Calculated properties

[hybrid DFT (HSE06)] Mg2Zr3O8 (C2/m): calculated direct gap Eg,dir = 5.597 eV
[DD-PBE0] C10H10Cl4N2Pt (C2/m, no. 12): calculated direct gap Eg,dir = 3.019 eV
[DFT (LDA)] In4Ga2Se5S (P3m1), at 8 GPa: calculated direct gap Eg,dir = 0.562 eV
[hybrid DFT (HSE06)] CuAl2SbSe2 (I-4m2, no. 119): calculated direct gap Eg,dir = 1.104 eV, orientationally averaged effective hole mass (harmonic average) = 0.294 mₑ
[HSE06+D3] ordered PtS1.6Se0.4 (P-3m1, no. 164), +3% uniaxial strain along [1-100], other dimensions held: calculated direct gap Eg,dir = 1.480 eV, strain energy per atom = 10.62 meV/atom, axial stress under uniaxial loading (tensile positive) = 5.967 GPa
[HSE06+D3] ScBi3Sb2S9 (P3m1): calculated direct gap Eg,dir = 1.030 eV
[HSE06+D3] C8H24Ga2N2 (P21/c, no. 14): calculated direct gap Eg,dir = 6.472 eV
[vdW-DF2] SrPbSnO4 (Cmcm): calculated direct gap Eg,dir = 2.837 eV
[PBEsol+D3(BJ)] C2H6Hg (P21/c, no. 14), at 0.5 GPa: calculated direct gap Eg,dir = 4.217 eV
[WC] ordered Mg0.4Hg0.6Te (I-4m2, no. 119), -0.8% biaxial strain in the (001) plane: calculated direct gap Eg,dir = 0.473 eV
[CAM-B3LYP] In7GaSe4S4 (P3m1, no. 156), +1.5% uniaxial strain along [0001]: calculated direct gap Eg,dir = 3.891 eV
[hybrid DFT (HSE06)] Hf2Ni2GaBi (P-4m2, no. 115), on the lattice of Hf2Pt2GaBi: calculated direct gap Eg,dir = 0.282 eV